Calculated properties

a mean-field microkinetic model on rev-vdW-DF2 (worse than guessing on published processes) run on thermal atomic layer deposition of rhodium on Rh(111) with Rh(EtCp)(chd) as the precursor and (CH3)3CNH2 as the co-reactant, doses: 10 Pa for 2 s then 100 Pa for 10 s, with 5 s purges, chd: 1,3-cyclohexadiene (remark: this model missed its lab check; the model has no sink for the precursor's carbon, so any that stays limits growth; no growth of Rh, with solid C favoured; that may be false, as this functional puts deposition too far uphill) finished: net Rh gain per ALD cycle at a substrate temperature of 100 °C = 0.00 atoms/nm², net Rh gain per ALD cycle at a substrate temperature of 200 °C = 0.00 atoms/nm², net Rh gain per ALD cycle at a substrate temperature of 300 °C = 0.00 atoms/nm², net Rh gain per ALD cycle at a substrate temperature of 400 °C = 0.00 atoms/nm²